With HSE06, we obtain for orthorhombic zirconium digermanide (ZrGe2) [Cmcm] an E_f of -0.67 eV per atom. Calculations on cubic HfK2O6Te [Fm-3m] (+2.4% [001] uniaxial strain, lateral dimensions fixed) with r²SCAN yield a calculated energy band gap of 2.94 eV. Calculations on tetragonal InN3Sc2 [I4/mmm] with PBEsol yield a lowest optical-branch frequency at the BZ center (negative for an imaginary mode) of 132.7 cm-1, an isotropic average of the lattice thermal conductivity tensor at room temperature of 16.50 W/mK, a lattice contribution to the thermal conductivity normal to the c axis at room temperature of 18.80 W/mK and a lattice thermal conductivity (κxx + κyy + κzz)/3 at room temperature with one isotope per element of 16.52 W/mK. Calculations on PtRh2Al4 [Cmmm] with PBEsol yield a lowest optical-branch frequency at the BZ center (negative for an imaginary mode) of 110.9 cm-1, a λ of 0.301 and an electron mean free path λ (300 K) of 15.77 nm. With MACE-MPA-0 (machine-learned potential), we obtain for Cd3In3P3SeS2 [Cm] a cell volume per atom of 26.8 Å^3/atom. Calculations on orthorhombic Ra3SrTe4 [Cmmm] with r²SCAN yield an εs of 11.7. Calculations on orthorhombic Ga2InSb3 [Imm2] with AM05 (remark: without LO-TO splitting) yield a highest optical phonon frequency at Γ of 217 cm-1. Calculations on hexagonal CuScSi [P63/mmc] (under biaxial strain of -0.8% in the (0001) plane) with HSE06 yield a cell volume per atom of 15.9 Å^3/atom. Calculations on Co3PtNi2 [P3m1] with LDA yield a net magnetization of 1.10 μ_B/atom. With SevenNet-0 (machine-learned potential), we obtain for zinc blende Si0.5Ge0.5 [F-43m] (under biaxial strain of +2% in the (110) plane) a total energy per atom referenced to zero strain of 6.692 meV atom⁻¹ and a mean in-plane stress (negative in compression) of 2.415 GPa. With PBEsol, we obtain for anti-CdI2-type dititanium oxide (sheared by +1.5% between the [11-20] and [1-100] axes) (remark: without LO-TO splitting) a highest optical phonon frequency at Γ of 507 cm-1. Calculations on tetragonal Ga2HfPd [P4/mmm] with r²SCAN yield an a-axis lattice constant of 4.046 Å, a c lattice constant of 4.010 Å, a volumetric mass density of 10.74 g/cm^3 and an avg. NN distance rNN of 2.848 Å.